DFT results

Task: estimate the HSE06 on r2SCAN geometries result for a Ga atom (bonded to 4 O; 3.51 Å from the defect) at an O vacancy (charge 0; the missing O was bonded to 2 Ga and 1 Zn; nearest metals Zn at 1.3 Å, Ga at 1.6 Å, Ga at 1.7 Å, Ga at 3.5 Å and In at 3.8 Å) in a-InGaZnO4 (low density, 4.75 g/cc) (remark: such values missed their lab check; a learned potential made the glass; the sign means little, as η is near 1).
Answer: quadrupole coupling C_Q of ⁷¹Ga 12.0 MHz